DFT results

BiSnBa (Cmcm)
functional: r2SCAN+rVV10
interband ε2 (0.5 eV): 47
interband ε2 (0.75 eV): 40
interband ε2 (1 eV): 29
interband ε2 (1.25 eV): 21
interband ε2 (1.5 eV): 25
interband ε2 (2 eV): 17